First-principles data

formula  method  remark  energy change of the surface reaction, each species adsorbed on its own [eV]
the reaction Ta(NH)I4* → TaNI4* + H* on N-terminated ε-TaN(10-11)  r²SCAN+rVV10//rev-vdW-DF2  this method puts whole depositions too far uphill  -0.92